Simulation summary

Task: estimate the optB86b-vdW result for a 5-layer stack of WSe2 in AbA BcB CbC BcB CaC stacking (sites labeled bottom to top, uppercase for anions and lowercase for cations) (remark: not checked against measurements).
Answer: Ev vs. top-surface vacuum level -5.103 eV and E_CBM − E_vac (top side) -4.040 eV

Q: What does optB86b-vdW give for a 5-layer stack of WS2 in AbA CaC AbA BaB AbA stacking (sites lettered from the bottom, anions in capitals) (remark: not checked against measurements)?
A: The Ev vs. top-surface vacuum level is -5.349 eV and the E_CBM − E_vac (top side) is -4.245 eV.

Task: estimate the rev-vdW-DF2 with spin-orbit coupling result for a 5-layer stack of BN in Ab Ca Ac Ba Ab stacking (sites labeled bottom to top, uppercase for anions and lowercase for cations) (remark: not checked against measurements).
Answer: valence band maximum with respect to the top-side vacuum level, at 0.95 of the Γ→K distance -6.040 eV, layer-resolved VBM weight (layer 1, numbered bottom to top) 0.00 %, layer-resolved VBM weight (layer 2, numbered bottom to top) 0.00 %, layer-resolved VBM weight (layer 3, numbered bottom to top) 0.00 %, layer-resolved VBM weight (layer 4, numbered bottom to top) 36 % and layer-resolved VBM weight (layer 5, numbered bottom to top) 63 %

Q: What does LDA give for 3L-MoS2 with AbA/BaB/AbA stacking order (sites labeled bottom to top, uppercase for anions and lowercase for cations) (remark: not checked against measurements)?
A: The Ev vs. top-surface vacuum level is -5.524 eV and the E_CBM − E_vac (top side) is -4.574 eV.